Simulation summary

| Crystal | Symmetry | Functional | Cell volume per atom [Å³ per atom] |
|---|---|---|---|
| Sn₃Ba₂O₈ | C2/m, monoclinic | r2SCAN0 | 15.9 |
| Bi₂InTe | P4/mmm, tetragonal | r2SCAN+rVV10 | 32.0 |